Computed values

crystal & space group & case & theory & formation energy [eV] \\
\hline
CoMoN2 & P63/mmc & neutral N vacancy, N-rich & r2SCAN & 1.96 \\